Simulation summary

With RPBE//rev-vdW-DF2, we obtain for HCOOH* → HCOO* + H* on Ir(211) precovered with 1.6 hfac nm⁻² (1.82 nm² cell, hfac: hexafluoroacetylacetonate) (remark: not checked against measurements) a reaction energy (each species adsorbed separately) of -0.77 eV.